Formula & Space group & Functional & Result \\
\hline
Ni2RhSe6 & C2/m & r²SCAN+rVV10 & free-carrier plasma frequency 3.21 eV; Fermi velocity vF (rms) 5.49 ×10⁵ m/s; resistivity–mean free path product (ρλ) 28.5 ×10⁻¹⁶ Ω m²; lowest plasma frequency ωp 2.58 eV; max. plasma freq. 3.56 eV; ρ × λ (best axis) 23.5 ×10⁻¹⁶ Ω m² \\
Ti4V2Ge3C3 & C2/c & r2SCAN & electronic density of states at the Fermi level N(EF) 0.48 per eV per atom \\
Br1 I2 Rb5 S1 & Cmcm & r²SCAN+rVV10 & mean Bader charge on rubidium atoms 0.80 e; mean Bader charge on sulfur atoms -1.52 e; mean Bader charge on iodine atoms -0.83 e; mean Bader charge on bromine atoms -0.84 e \\
YMgPt2P2 & P63/mmc & r2SCAN & spectral reflectance R(λ) at 450 nm 31 %; spectral reflectance R(λ) at 550 nm 44 %; spectral reflectance R(λ) at 633 nm 58 %; spectral reflectance R(λ) at 650 nm 59 % \\